Rb4Pd2SeS3 [Cm] / HSE (remark: doubtful) / hole effective mass mh* harmonically averaged over directions: 1.149 mₑ
BeCd5Te6 [R3] / MACE-MPA-0+D3(BJ) (machine-learned potential) / bulk modulus B0: 41 GPa